Calculated properties

| Crystal | Symmetry | Theory | p-type carrier mobility at 600 K computed with AMSET [cm2/V·s] | AMSET-calculated p-type power factor maximized over carrier concentration at 600 K [μW/(cm K²)] | p-type Seebeck coefficient S (10¹⁹ cm⁻³, 600 K, AMSET) [uV/K] | Maximum p-type thermoelectric figure of merit at 600 K (assumed κL) | AMSET hole mobility along the second-best axis at 600 K [cm2/V·s] | Hole POP scattering rate at 600 K (undoped crystal) [per ps] |
|---|---|---|---|---|---|---|---|---|
| Cu₃Au₃Ta₂Se₈ | C222, No. 21 | AMSET without the carriers' screening of phonons (r2SCAN's bands fitted to HSE06's, with spin-orbit coupling) | 59 | 19.8 | 414 | 0.80 | 82 | 39.1 |
| Cu₂BeSiSe₄ | I4̄2m, No. 121 | AMSET without the carriers' screening of phonons (r2SCAN's bands fitted to HSE06's, with spin-orbit coupling) | 45 | 17.7 | 384 | 0.66 | 44 | 54.5 |